With PBEsol, we obtain for a sulfur dopant on a selenium site in hexagonal KMo₃Se₃ (potassium molybdenum selenide) in P6₃/m, No. 176 (1 in every 12 substituted) a substitutional energy of -0.32 eV.
Calculations on a germanium dopant on a silicon site (site 4 of 4) in orthorhombic TiTaSi₄ (titanium tantalum silicide) in Amm2, No. 38 (x_Ge = 12.5%) with PBEsol yield a mean density of states in a window of roughly ±0.4 eV centred on EF of 0.436 states/eV per atom.
With PBE, we obtain for a neutral oxygen-site vacancy (next to 1 Nb and 1 Sb) in monoclinic NbO₅Sb in Cc, No. 9 (28-atom supercell) a mean outward displacement of first-shell atoms from the defect site of 0.072 Å and a maximum displacement of a host atom from its unrelaxed position of 0.400 Å.
Calculations on the (112̄0) surface plane of rhombohedral ordered In₀.₂Ga₀.₈P in R3m, No. 160 (7.8 Å slab) with LDA yield an E_vac − E_VBM of 5.36 eV.
With r2SCAN, we obtain for triclinic intermetallic La₉Pd₂Pt₄ in P1, No. 1 a V/N of 28.0 A^3/atom.
With r2SCAN, we obtain for CaMgGe4O10 in P1 an alloy formation enthalpy from the P1̄ parent compounds CaGe₂O₅ and MgGe₂O₅ of 18.10 meV atom⁻¹.
Calculations on monoclinic intermetallic Ag₃Cu₃AlSn in Pm, No. 6 with PBE yield a mean density of states in a window of roughly ±0.4 eV centred on EF of 0.288 states/eV per atom.
Calculations on the (11-20) surface of wurtzite InSb in P63mc (6.8 Å film) with PBE (remark: doubtful: it includes the strain energy of another functional's geometry) yield a surface formation energy of 0.30 J/m².
Calculations on tetragonal Br₆KRbSe in I4̄m2, No. 119 with HSEsol (remark: doubtful: it includes the strain energy of another functional's geometry) yield an alloy formation enthalpy from the Fm3̄m parent compounds K₂SeBr₆ and Rb₂SeBr₆ of 0.385 meV atom⁻¹.
Calculations on a neutral B interstitial in C15 ZrMo2 in Fd-3m (24-atom cell, Zr-rich) with PET-MAD-S 1.6 (machine-learned potential) yield a defect formation enthalpy ΔHf of 0.64 eV.
Calculations on HfZrSiGe in Pmn21 with PBE (remark: doubtful: it includes the strain energy of another functional's geometry) yield an E_form of -0.80 eV per atom.
Calculations on LuBiV2O8 in I-4 with rSCAN yield an orientationally averaged effective hole mass (harmonic average) of 1.498 m_e.